HSE06 run on SiO2 layer on Si(001), Si dangling bond (backed by three Si, a model of the Pb1 centre) with Al in place of the Si near the interface, 0.7 angstroms inside the silicon from interface 2 (remark: one site in one model) finished: spin-only total magnetic moment of the supercell, charge state 0 = 0.00 μ_B, closest-neighbor bond length of the Al atom, to Si, charge state 0 = 2.395 Å, intrinsic atomic orbital charge, Al atom, q = 0 = 0.17 e
rev-vdW-DF2 run on CH2CO* on Rh(111) (remark: this method missed its lab check on binding energies) finished: Gibbs free energy change on adsorption (harmonic) at 200 °C and 10 Pa = -0.43 eV, Gibbs free energy change on adsorption (harmonic) at 300 °C and 10 Pa = -0.16 eV, Gibbs free energy change on adsorption (harmonic) at 400 °C and 10 Pa = 0.11 eV
transition-state theory on HSE06-D3(BJ)//r2SCAN+rVV10 with a ωB97M-V cluster correction run on α-cristobalite SiO2(101) with 4.9 single silanols per nm², etch step (*O)2SiF2 + CF4(g) → (*O)SiF3 + *OCF3 (CF4 breaking the Si-O back bond; once the site has reacted with 1 HF), 1.63 nm² cell (remark: r2SCAN+rVV10 missed its lab check on barriers) finished: log10 of the reaction rate per free site in s⁻¹ from the gas phase at 1 Torr and 25 °C = -52.5, log10 of the reaction rate per free site in s⁻¹ from the gas phase at 1 Torr and 250 °C = -29.4, log10 of the reaction rate per free site in s⁻¹ from the gas phase at 1 Torr and 600 °C = -16.9, log10 of the rate constant in s⁻¹ for reaction from the adsorbed state at 25 °C = -44.9, log10 of the rate constant in s⁻¹ for reaction from the adsorbed state at 250 °C = -21.0
HSE06 on r2SCAN geometries run on amorphous In-Ga-Zn-O (In:Ga:Zn = 2:1:1), O atom (bonded to 2 In and 1 Zn; 3.52 Å from the defect) at interstitial H (charge +1; as a hydroxyl; nearest metals Zn at 2.3 Å, Ga at 2.4 Å, Zn at 2.9 Å, Zn at 3.0 Å and In at 3.0 Å) (remark: such values missed their lab check; a learned potential made the glass; the structure isn't a minimum in HSE06) finished: ¹⁷O quadrupolar coupling constant C_Q = 3.90 MHz
transition-state theory on r2SCAN-D4//PBE0-D3(BJ) run on gas-phase reaction HfCl3(NHiPr) → HfCl3(NH2) + propene (remark: not checked against measurements) finished: log10 of the HPL rate constant k∞ in s⁻¹ at 200 °C = -15.6, log10 of the HPL rate constant k∞ in s⁻¹ at 300 °C = -10.4, log10 of the HPL rate constant k∞ in s⁻¹ at 400 °C = -6.6
r2SCAN run on amorphous InGaZnO4, O atom (bonded to 1 In and 2 Ga at 1.87 to 2.15 Å), defect-free quenched configuration #1 (remark: such values missed their lab check; a learned potential made the glass) finished: ¹⁷O quadrupolar coupling constant C_Q = 5.50 MHz, quadrupolar asymmetry parameter η_Q = 0.34
B2GP-PLYP-D3(BJ)//ωB97X-D3(BJ) run on gaseous BF3(NH3), name: amminetrifluoroboron (remark: not checked against measurements) finished: vertical ionisation energy (VIE) = 13.42 eV, IE_ad (cation made up of loosely associated fragments) = 10.54 eV
DD-RSH-CAM run on gallium arsenide (GaAs), Mg substitutional on Ga (remark: this method missed its lab check) finished: maximum stable charge state = 0.00 e, lowest stable charge state q = -1 e
optB88-vdW//rev-vdW-DF2 run on scission of surface-bound CCC into surface-bound C2 and a carbon adatom on the Si termination of NiSi2(111) (remark: not checked against measurements) finished: energy change of the surface reaction, each species adsorbed on its own = 0.85 eV
PBE0-D3(BJ)//ωB97X-D3(BJ) run on gas-phase dissociative electron attachment e⁻ + TiMeF → TiF + CH3⁻ (remark: not checked against measurements) finished: thermochemical threshold at 0 K = 2.73 eV
rev-vdW-DF2//r2SCAN+rVV10 run on Si(100)-(2×1), with one H on each dimer atom, reaction MoCl5 → MoCl5* (in which the surface's Si-Si bond parts), 1.18 nm² cell (remark: r2SCAN+rVV10 missed its lab check on barriers; a spin crossing wasn't calculated; a structure isn't fully relaxed; other bonds change too) finished: transition-state energy relative to the adsorbed state = 1.01 eV, energy of the transition state with respect to the separated reactants = 0.30 eV
scalar-relativistic r2SCAN run on He–N pair (neutral atoms, isolated), for the lowest-energy unrestricted determinant found finished: S² expectation value at an internuclear distance of 0.05 Å = 0.75, S² expectation value at an internuclear distance of 0.07 Å = 0.75, S² expectation value at an internuclear distance of 0.1 Å = 0.75, S² expectation value at an internuclear distance of 0.125 Å = 0.75, S² expectation value at an internuclear distance of 0.15 Å = 0.75, S² expectation value at an internuclear distance of 0.2 Å = 0.75